Calculated properties

We ran DFT-PBE on Ta4Mo2SiCN4 (Imm2) and found that its volume per atom is 12.5 Å³/atom.
When CaMnFeAs₂ (I4̄m2) is calculated with SevenNet-l3i5 (machine-learned potential) (remark: doubtful: it relaxed to a cell whose proportions differ from the given one's by over 8%), the volume per atom is 17.2 Å³/atom.
When TiSO (Cmmm) is calculated with DFT-PBEsol, the volume per atom is 14.0 Å³/atom.
When Ti2GeO6 (C2) is calculated with DFT-PBEsol (remark: doubtful), the volume per atom is 17.1 Å³/atom.